1. 3C-SiC [F-43m], vacancy of Si, net spin 2 μB at charge 0 and 3 μB at charge -1, in a metastable form at charge 0: HSE06 (remark: may be a broken-symmetry spin state; such barriers missed their lab check, and real ones can be far lower) classical electron capture barrier at charge 0 from the configuration coordinate diagram 0.50 eV, Marcus barrier for conduction-band electron capture by the 0 charge state 0.49 eV, classical hole capture barrier at charge -1 from the configuration coordinate diagram 1.39 eV, activation barrier for capture of a hole at charge -1, Marcus model 1.31 eV
2. m-HfO<sub>2</sub>, Ir<sub>i</sub>, spin magnetic moments of 0 and 1 μB in charge states +3 and +2, respectively: DD-r2SCAN (remark: a lower electronic state was found; the host also self-traps holes; from an extrapolated curve; such barriers missed their lab check, and real ones can be far lower) classical hole capture barrier at charge +2 from the configuration coordinate diagram 0.02 eV
3. beta-Si3N4 [P63/m], Si on N's site next to a vacancy of N, on the N site with 3 Si neighbours at a mean 1.73 Å and the N site with 3 Si neighbours at a mean 1.74 Å, net spin 0 μB at charge +2 and 1 μB at charge +1, in a metastable form at charge +2: r2SCAN (remark: such barriers missed their lab check, and real ones can be far lower) classical hole capture barrier at charge +1 from the configuration coordinate diagram 0.00 eV, activation barrier for capture of a hole at charge +1, Marcus model 0.01 eV
4. wurtzite GaN [P63mc], Sr on Ga's site, net spin 1 μB at charge 0 and 0 μB at charge -1: HISS (remark: from an extrapolated curve; such barriers missed their lab check, and real ones can be far lower) classical hole capture barrier at charge -1 from the configuration coordinate diagram 0.07 eV
5. α-quartz SiO2 [P3221], interstitial Au, net spin 1 μB at charge +2 and 0 μB at charge +1: DD-r2SCAN (remark: such barriers missed their lab check, and real ones can be far lower) classical hole capture barrier at charge +1 from the configuration coordinate diagram 0.28 eV, activation barrier for capture of a hole at charge +1, Marcus model 0.20 eV
6. beta-Ga2O3 [C2/m], C on O's site, on the O site with 3 Ga neighbours at a mean 1.91 Å, net spin 0 μB at charge +4 and 1 μB at charge +3, in a metastable form at charge +4: DD-r2SCAN (remark: it has rearranged away from the named sites; one charge is never the lowest (negative U); an unsure charge correction; the host also self-traps holes; such barriers missed their lab check, and real ones can be far lower) classical hole capture barrier at charge +3 from the configuration coordinate diagram 0.24 eV, activation barrier for capture of a hole at charge +3, Marcus model 0.23 eV
7. wurtzite AlN [P63mc], Ge on N's site, net spin 1 μB at charge +4 and 2 μB at charge +3: HISS (remark: one charge is never the lowest (negative U); an unsure charge correction; from an extrapolated curve; such barriers missed their lab check, and real ones can be far lower) classical hole capture barrier at charge +3 from the configuration coordinate diagram 0.00 eV
8. diamond-cubic Ge, Ag<sub>Ge</sub>, spin magnetic moments of 2 and 1 μB in charge states -1 and -2, respectively: HISS (remark: the spin is unsure; from an extrapolated curve; such barriers missed their lab check, and real ones can be far lower) classical electron capture barrier at charge -1 from the configuration coordinate diagram 0.22 eV